{"formula": "cyclic C(CHCH)CHCHCHCH adsorbed on the Ru(0001) surface", "xc": "optB88-vdW//rev-vdW-DF2", "remark": "the same calculation in rev-vdW-DF2 missed its lab check", "E_f (vs. CH4(g), H2(g)) [eV]": 5.40}
{"formula": "free-standing (100) slab of monoclinic (P21/c) HfO2 with 6 cation layers", "case": "after adsorption of 1 HF per 27 Å² on each of the two surfaces", "xc": "r²SCAN+rVV10", "remark": "not checked against measurements", "tensile (+) or compressive (−) surface stress along the cell's 5.18 Å axis [N/m]": 0.67, "surface stress perpendicular to the 5.18 Å cell edge (tensile positive) [N/m]": -0.24, "magnitude of the surface shear stress along the 5.18 Å cell edge [N/m]": 0.00}
{"formula": "hydroxylated α-cristobalite SiO2(101) (single silanols, 4.9 OH/nm²)", "case": "cell's unreacted O-H bonds (5, held in place) around the step O-H* + Si(nPr)Cl3 → O-Si(nPr)Cl2* + HCl, 1.6 nm² supercell", "xc": "PBEsol Born charges", "remark": "not checked against measurements; the product may have lower forms; rough, from few k-points", "total stretching-mode intensity IIR after the reaction step (surface-normal field) [km/mol]": 35}
{"formula": "interstitial H near the interface of HfO2/SiO2 on Si0.5Ge0.5(001) strained to Si", "case": "0.3 Å into the Si0.5Ge0.5 from interface 1, the upper (001) face of Si0.5Ge0.5 against SiO2, bonded to 1 Ge + 1 Si at charge +1, bonded to 1 Si at charge -1", "xc": "HSE06", "remark": "one site in one model; a metastable level; a lower state of another sort isn't counted; this method missed its lab check", "+1/0 CTL relative to the Si0.5Ge0.5 VBM [eV]": 0.43, "depth of the (+1/0) level below the Si0.5Ge0.5 conduction band minimum [eV]": 0.31, "(+1/0) charge transition level above the VBM of amorphous SiO2 [eV]": 4.92, "E_CBM(a-SiO2) − ε(+1/0) [eV]": 2.55, "(+1/0) charge transition level above the VBM of amorphous HfO2 [eV]": 4.14, "E_CBM(a-HfO2) − ε(+1/0) [eV]": 1.42}
{"formula": "C3H7NO2 dissolved in water", "case": "singlet, protonated at amine N; ligand, in any protonation state: β-alaninate", "xc": "B3LYP-D4/C-PCM with no outer waters", "highest vibrational wavenumber in the harmonic approximation [cm⁻¹]": 3517}
{"formula": "wurtzite AlN:Zn (18.8% of cation sites) with compensating N vacancies (6.25% of N sites)", "case": "stress-free, single Al39Zn9N45 special quasirandom structure, collective polarization reversal through the hexagonal-BN-like intermediate", "xc": "LDA", "Psp (half the switching charge along c) [μC/cm2]": 118.2}
{"formula": "Mg/Zr co-substituted wurtzite AlN with cation-site fractions of 25% Mg and 25% Zr", "case": "zero stress, one Al24Mg12Zr12N48 special quasirandom structure (SQS), single-domain", "xc": "LDA", "remark": "not checked against measurements", "piezoelectric tensor element e33 [C/m²]": 3.61, "piezoelectric tensor element e31 [C/m²]": -0.83, "piezoelectric tensor element e15 [C/m²]": -0.27, "effective piezoelectric stress coefficient e31,f of a clamped film [C/m²]": -4.09}
{"formula": "HCOOH* + F* → HCOO* + HF* on Mo(110) predosed to 10.7 F per nm²", "case": "1.12 nm² surface supercell", "xc": "optB88-vdW//rev-vdW-DF2", "remark": "the same calculation in rev-vdW-DF2 missed its lab check on clean surfaces' barriers; an adsorbed state may be short-lived; the layer rearranges into a higher form than its reference, and a lower one may exist; the layer has a lower arrangement that the search missed", "Ea,rev (from separately adsorbed products) [eV]": 0.37}
{"formula": "amorphous In-Zn oxide (In:Zn = 1:1)", "case": "In atom (bonded to 5 O and 1 H; to 5 O without the defect; 1.94 Å from the defect) at interstitial H (charge -1; as H on metal; nearest metals Zn at 1.6 Å, In at 1.9 Å, Zn at 2.4 Å, Zn at 2.7 Å and In at 2.8 Å)", "xc": "HSE06 on r²SCAN geometries", "remark": "such values missed their lab check, which had only other elements; a learned potential made the glass; usually not the lowest form at this charge", "indium-115 quadrupolar coupling C_Q [MHz]": 101}
{"formula": "a-InGaZnO (In:Ga:Zn = 3:1:1)", "case": "In atom (bonded to 5 O; to 6 O without the defect; 2.99 Å from the defect) at interstitial H (charge -1; as a hydroxyl; nearest metals Ga at 2.3 Å, In at 2.5 Å, In at 2.5 Å, In at 2.8 Å and Ga at 2.9 Å)", "xc": "LAK on r²SCAN geometries", "remark": "such values missed their lab check, which had only other elements; a learned potential made the glass; it may ionize in a larger cell; metals trap two of the electrons, and in HSE06 such forms are almost never as stable as charge +1; includes a lasting rearrangement of the glass", "indium-115 quadrupolar coupling C_Q [MHz]": 294}
{"formula": "diffusion of the Co vacancy along the coincidence interface of Si-terminated CoSi2(111) with Ru(0001)", "case": "matched at 7:13 surface cells, rotated by 5.2°, Ru strained by 2% and 2%", "xc": "PBEsol", "remark": "the same calculation in r2SCAN missed its lab check; an idealized interface", "defect formation energy at the boundary minus that of the same defect in bulk CoSi2 [eV]": -0.47}
{"formula": "amorphous In-Ga oxide (In:Ga = 3:1)", "case": "In atom (bonded to 4 O and 1 H; to 4 O without the defect; 1.96 Å from the defect) at interstitial H (charge -1; as H on metal; nearest metals In at 1.9 Å, In at 2.0 Å, In at 3.2 Å, In at 3.4 Å and In at 3.5 Å)", "xc": "HSE06 on r²SCAN geometries", "remark": "such values missed their lab check, which had only other elements; a learned potential made the glass; usually not the lowest form at this charge; the sign means little, as η is near 1", "indium-115 quadrupolar coupling C_Q [MHz]": -252}
{"formula": "O2 adsorbed on amorphous InGaZnO4 with 6.9 OH per nm²", "case": "coverage 0.86 per nm², intact", "xc": "ωB97M-V//r²SCAN+rVV10", "remark": "not checked against measurements; one small patch, and a learned potential made the glass; the surface is metastable, as it has a lower form", "adsorption energy E_ads (negative = exothermic) [eV]": -0.19}
{"formula": "O-site N in amorphous Ga-Zn mixed oxide ([Ga]:[Zn] = 1:1)", "case": "O site, d(Ga–O) = 1.80, 1.83 Å and d(Zn–O) = 1.95 Å in the defect-free cell", "xc": "HSE06 (relaxed in HSE06)", "remark": "a learned potential made the glass; not checked against measurements, and a related check on crystals missed; the RPA puts such levels lower in energy; one site in one model", "transition level (+/-) below Ec [eV]": 1.10}
{"formula": "a-InGaZnO (In:Ga:Zn = 1:1:2)", "case": "In atom (bonded to 5 O; to 6 O without the defect; 2.45 Å from the defect) at an O vacancy (charge +2; the missing O was bonded to 1 In, 1 Ga and 2 Zn; nearest metals Zn at 2.4 Å, In at 2.5 Å, Zn at 2.7 Å, Zn at 2.9 Å and Ga at 3.0 Å)", "xc": "LAK on r²SCAN geometries", "remark": "such values missed their lab check, which had only other elements; a learned potential made the glass; includes a lasting rearrangement of the glass; the sign means little, as η is near 1", "indium-115 quadrupolar coupling C_Q [MHz]": -265}
{"formula": "the aqueous cleavage of the Si-O bond of SiH3-OSiH3 (a cluster model of hydrogen silsesquioxane) by HF with H3O⁺", "case": "3 further explicit waters, etchant at 1 mol/L, its parts already together, associative path", "xc": "r²SCAN-D4/SMD//B3LYP-D4", "remark": "this method missed its lab check; the change with temperature is unreliable", "decadic logarithm of the Eyring–Polanyi rate per bond in s⁻¹ at 80 °C with the pre-formed etchant complex at 1 mol dm⁻³": 3.5}